First-principles data

aqueous complexation of the [Sn(C₂H₄NO₂)(H₂O)₂]⁺ cation by the C₂H₄NO₂⁻ anion to produce [Sn(C₂H₄NO₂)₂] + 2 H₂O, ligand, in any protonation state: glycinate by PBE0-D3(BJ)/SMD//B3LYP-D4 with no outer waters (remark: the same calculation in ωB97M-V/SMD missed its lab check; the method's mean absolute error on like measurements is 10.0 log units) => log10 of the complex formation constant at 25 °C 14.1
the aqueous equilibrium [Ga(H2O)6]³⁺ + C7H4O3²⁻ ⇌ [Ga(C7H4O3)(H2O)4]⁺ + 2 H2O, ligand, in any protonation state: salicylate by PBE0-D3(BJ)/SMD//B3LYP-D4 with 12 explicit outer waters (remark: the same calculation in ωB97M-V/SMD missed its lab check; the method's mean absolute error on like measurements is 3.3 log units) => log10 of the complex formation constant at 25 °C 17.7
aqueous-phase ligand substitution [Ba(H₂O)₉]²⁺ + C₂H₆O₇P₂²⁻ → [Ba(C₂H₆O₇P₂)(H₂O)₇] + 2 H₂O, ligand, in any protonation state: 1-hydroxyethane-1,1-diphosphonate by ωB97M-V/SMD//B3LYP-D4 with 12 explicit outer waters (remark: this method missed its lab check; the method's mean absolute error on like measurements is 2.5 log units) => log10 of the complex formation constant at 25 °C 2.3, Δ_rG° at 25 °C -12.9 kJ mol⁻¹
reaction [Au(H₂O)₄]³⁺ + C₁₀H₁₂N₂O₈⁴⁻ = [Au(C₁₀H₁₃N₂O₈)(OH)]⁻ + 3 H₂O in water, ligand, in any protonation state: ethylenediaminetetraacetate by r2SCAN-D4/SMD//B3LYP-D4 with 12 explicit outer waters (remark: the same calculation in ωB97M-V/SMD missed its lab check; the method's mean absolute error on like measurements is 2.9 log units) => log10 of the complex formation constant at 25 °C 42.9
aqueous-phase complex formation step [NiI(H₂O)₅]⁺ + I⁻ ⇄ [NiI₂(H₂O)₄] + H₂O by r2SCAN-D4/SMD//B3LYP-D4 with no outer waters (remark: the same calculation in ωB97M-V/SMD missed its lab check; the method's mean absolute error on like measurements is 10.1 log units) => log10 of the complex formation constant at 25 °C 1.6
ligand substitution [Bi(C₂H₃O₂)(H₂O)₆]²⁺ + C₂H₃O₂⁻ ⇄ [Bi(C₂H₃O₂)₂(H₂O)₅]⁺ + H₂O in aqueous medium, ligand, in any protonation state: acetate by PBE0-D3(BJ)/SMD//B3LYP-D4 with no outer waters (remark: the same calculation in ωB97M-V/SMD missed its lab check; the method's mean absolute error on like measurements is 10.0 log units) => log10 of the complex formation constant at 25 °C 8.2
aqueous-phase reaction of [Pd(NO₃)(H₂O)₃]⁺ with NO₃⁻ giving [Pd(NO₃)₂(H₂O)₂] + H₂O, ligand, in any protonation state: nitrate by r2SCAN-D4/SMD//B3LYP-D4 with 12 explicit outer waters (remark: the same calculation in ωB97M-V/SMD missed its lab check; the method's mean absolute error on like measurements is 2.9 log units) => log10 of the complex formation constant at 25 °C 3.4
aqueous equilibrium [Pb(SO4)(H2O)3] + SO4²⁻ ⇌ [Pb(SO4)2(H2O)3]²⁻, ligand, in any protonation state: sulfate by PBE0-D3(BJ)/SMD//B3LYP-D4 with no outer waters (remark: the same calculation in ωB97M-V/SMD missed its lab check; the method's mean absolute error on like measurements is 10.0 log units) => log10 of the complex formation constant at 25 °C 5.7
the aqueous equilibrium [In(C6H5N3)(H2O)5]³⁺ + C6H5N3 ⇌ [In(C6H5N3)2(H2O)4]³⁺ + H2O, ligand, in any protonation state: benzotriazole by PBE0-D3(BJ)/SMD//B3LYP-D4 with 12 explicit outer waters (remark: the same calculation in ωB97M-V/SMD missed its lab check; the method's mean absolute error on like measurements is 3.3 log units) => log10 of the complex formation constant at 25 °C 1.8
substitution of C₂H₄NO₂⁻ for H₂O in aqueous [Ti(H₂O)₆]³⁺ to form [Ti(C₂H₅NO₂)(OH)(H₂O)₄]²⁺, ligand, in any protonation state: glycinate by r2SCAN-D4/SMD//B3LYP-D4 with 12 explicit outer waters (remark: the same calculation in ωB97M-V/SMD missed its lab check; the method's mean absolute error on like measurements is 2.9 log units) => log10 of the complex formation constant at 25 °C 9.8